a film of TaN(10-10) [P-6m2] on NiSi(111) [Pnma] was studied in r2SCAN+rVV10, where its work of separation per unit area equals 2.28 J m-2, its shortest nearest-neighbor distance across the interface equals 1.79 Å and its work function difference (TaN minus NiSi) equals 0.90 eV.

Within r2SCAN+rVV10, a film of MoO2(100) [P4_2/mnm] on GaSb(110) [F-43m] (remark: this method failed a lab check: work of separation) is found to have a work of separation per unit area of 0.80 J m-2.

oxygen at an interfacial interstitial position in the WSi2(110)/Si(111) contact (1.95×10¹⁴ atoms/cm²) was studied in r2SCAN meta-GGA (remark: another sort of site lies lower; the contact is strongly strained; an idealized interface; this method failed its lab check), where its energy change on moving the impurity from bulk silicon to the interface equals -0.69 eV, its segregation energy from bulk WSi2 equals -5.17 eV and its dopant energy difference (WSi2 interior minus Si interior) equals 4.48 eV.

Within r2SCAN+rVV10, a film of GdGaO3(110) [Pnma] on TiO2(101) [P4_2/mnm] is found to have a work of separation per unit area of 1.88 J m-2, a shortest nearest-neighbor distance across the interface of 1.92 Å and an interface dipole Δ of -1.12 eV.

Within r2SCAN+rVV10, a film of ZrPtGe(100) [Pnma] on Ga2AsP(001) [P-4m2] [zincblende (100)] (remark: this method failed a lab check: work of separation) is found to have a work of separation per unit area of 3.42 J m-2.

Within r2SCAN+rVV10 with HSE06 band edges, the Y2Ge2O7(100) [P4_32_12]/Ca2GeO4(101) [Pnma] interface is found to have a VBO (Y2Ge2O7 − Ca2GeO4) of -0.95 eV and a CBO (Y2Ge2O7 − Ca2GeO4) of -0.57 eV.

a film of NiSb(10-10) [P6_3/mmc] on HfSiS(001) [P4/nmm] was studied in r2SCAN+rVV10, where its work of separation per unit area equals 0.33 J m-2, its shortest nearest-neighbor distance across the interface equals 2.92 Å and its work function difference (NiSb minus HfSiS) equals -0.02 eV.

the interface of GaSb with Al0.875Ga0.125As0.3125Sb0.6875, pseudomorphic on GaSb(001) was studied in HSE06 + spin-orbit coupling, where its CBO (Al0.875Ga0.125As0.3125Sb0.6875 − GaSb) equals 0.260 eV, its VBO (GaSb − Al0.875Ga0.125As0.3125Sb0.6875) equals 0.474 eV, its calculated bandgap of GaSb equals 0.589 eV and its calculated bandgap of Al0.875Ga0.125As0.3125Sb0.6875 equals 1.323 eV.

Pt3Sn(111) on Ta2O5(110) (B-type pentoxide structure) was studied in r2SCAN+rVV10, where its separation between the metal and substrate slabs equals 2.19 Å.

RhPb on top of BP(001) was studied in r2SCAN with HSE06 band edges (remark: this method failed its lab check), where its electron barrier height equals 1.35 eV and its hole barrier height equals 0.60 eV.

Within r2SCAN+rVV10 with HSE06 band edges, the CdP2(100) [Pna2_1]/SnO(001) [P4/nmm] interface is found to have a VBO (CdP2 − SnO) of -0.32 eV and a CBO (CdP2 − SnO) of 1.55 eV.

Within r2SCAN+rVV10, a film of YNiSb(110) [F-43m] on GaN(110) [F-43m] is found to have a work of separation per unit area of 1.98 J m-2, a shortest nearest-neighbor distance across the interface of 2.06 Å and an interface dipole Δ of -0.85 eV.

Within HSE06 + spin-orbit coupling, AlSb/In0.875Al0.125As on InAs(001) is found to have a CBO (In0.875Al0.125As − AlSb) of -1.202 eV, a VBO (AlSb − In0.875Al0.125As) of 0.270 eV, a calculated bandgap of AlSb of 1.419 eV and a calculated bandgap of In0.875Al0.125As of 0.487 eV.

Al(111) on WSi2(101) (molybdenum disilicide structure) was studied in r2SCAN+rVV10, where its interface separation energy equals 2.38 J m-2, its work of adhesion (capped at twice the metal surface energy) equals 2.06 J m-2, its equilibrium wetting angle θ_eq equals 0 ° and its separation between the metal and substrate slabs equals 1.95 Å.

Within r2SCAN+rVV10, a film of MnGa(001) [P4/mmm] on SnSe(010) [Cmcm] (remark: this method failed a lab check: work of separation) is found to have a work of separation per unit area of 1.76 J m-2.

the 1L-PtSe2/Bi(0001) interface was studied in r2SCAN+rVV10 with HSE06 band edges (remark: this method failed a lab check: a barrier's change between two contacts, against spectra), where its electron barrier height equals 0.401 eV and its hole barrier height equals 1.341 eV.

Within r2SCAN+rVV10 with HSE06 band edges, the FeP2(010) [Pnnm]/Y2Si2O7(110) [C2/m] interface is found to have a VBO (FeP2 − Y2Si2O7) of 2.32 eV and a CBO (FeP2 − Y2Si2O7) of -2.68 eV.

Within r2SCAN+rVV10 with HSE06 band edges, the TiN(100) [Fm-3m]/Ba4Sb2O(001) [I4/mmm] contact (remark: this method failed a lab check: a barrier's change between two metals on one substrate) is found to have an electron barrier height of -0.16 eV and a hole barrier height of 1.12 eV.

the SmO_x-layered amorphous SiO2/largely crystalline HfO2 stack at a cation areal density of 3.6×10¹⁴ cm⁻² was studied in r2SCAN with HSE06's opening (remark: a learned potential made the glass; this method failed its lab check; 4f levels left out), where its calculated energy gap of the slab equals 4.980 eV.

Within r2SCAN+rVV10, a film of Zr2InN(0001) [P6_3/mmc] on MgS(100) [Fm-3m] is found to have a shortest nearest-neighbor distance across the interface of 2.70 Å and an interface dipole Δ of 2.35 eV.

a film of PtSn(10-10) [P6_3/mmc] on HfSiS(001) [P4/nmm] was studied in r2SCAN+rVV10, where its work of separation per unit area equals 0.48 J m-2, its shortest nearest-neighbor distance across the interface equals 2.64 Å and its work function difference (PtSn minus HfSiS) equals -0.13 eV.

the MoS2(0001) [R3m]/BP(111)B [F-43m] interface was studied in r2SCAN+rVV10 with HSE06 band edges, where its VBO (MoS2 − BP) equals -0.45 eV and its CBO (MoS2 − BP) equals -0.99 eV.

Within r2SCAN+rVV10, monolayer MoS2 on Cd(0001) is found to have an unrelaxed work of separation W_sep of 0.506 J m-2, a sheet-to-surface distance of 3.115 Å, a WF of the contact of 3.849 eV and an E_vac(with sheet) − E_vac(without sheet) of 0.621 eV.

a film of crystalline MoOs on a-Al2O3 was studied in r2SCAN with HSE06 band edges (remark: a learned potential made the glass; doubtful), where its hole barrier height equals 4.067 eV.

Y3Si5 on top of ZnSe(001) was studied in r2SCAN with HSE06 band edges (remark: this method failed a lab check: a barrier's change between two contacts on one III–V crystal; this method failed a lab check: a barrier's change between two nitrides or other such compounds on Si or Ge), where its electron barrier height equals 0.69 eV and its hole barrier height equals 1.60 eV.

the ZnSiAs2(110) [I-42d]/ZnS(110) [F-43m] interface was studied in r2SCAN+rVV10 with HSE06 band edges (remark: not checked against measurements), where its VBO (ZnSiAs2 − ZnS) equals 1.61 eV and its CBO (ZnSiAs2 − ZnS) equals -0.10 eV.

TaPt2 on top of Si(001) was studied in r2SCAN with HSE06 band edges (remark: this method failed its lab check), where its electron barrier height equals 0.62 eV and its hole barrier height equals 0.50 eV.

P4/nmm CuMnAs(001) on Pm-3n Nb3Au(100) was studied in r2SCAN+rVV10, where its work of separation per unit area equals 4.05 J m-2, its shortest nearest-neighbor distance across the interface equals 2.53 Å and its work function difference (CuMnAs minus Nb3Au) equals 0.39 eV.

the InGaAs2(001) [P-4m2] [zincblende (100)]/CuBr(100) [F-43m] interface, coincidence cell 2 was studied in HSE06 hybrid DFT (remark: not checked against measurements), where its VBO (InGaAs2 − CuBr) equals 0.01 eV and its CBO (InGaAs2 − CuBr) equals -1.59 eV.

amorphous Nb2Zr2O9 on 4H-SiC was studied in dielectric-dependent PBE0 (remark: a learned potential made the glass), where its calculated electronic band gap of the insulating layer equals 5.342 eV.

Within r2SCAN meta-GGA, Se-for-Ge/Si substitution at the CoSi2(001)/Si0.5Ge0.5(001) heterointerface (1.62×10¹⁴ atoms/cm²) (remark: the contact is strongly strained; a lone dopant may differ; an idealized interface; this method failed its lab check) is found to have a segregation energy from bulk Si0.5Ge0.5 of -1.36 eV, a segregation energy from bulk CoSi2 of -1.13 eV and an impurity energy difference (CoSi2 bulk minus Si0.5Ge0.5 bulk) of -0.23 eV.

Within r2SCAN meta-GGA, amorphous SiO2/largely crystalline HfO2 with an oxide layer of 50% Tb and 50% Tm (remark: a learned potential made the glass) is found to have a V_t shift of -0.295 V, an increase in total thickness (Δd) of 2.561 Å and a formation energy per cation from the crystalline oxide of 0.006 eV.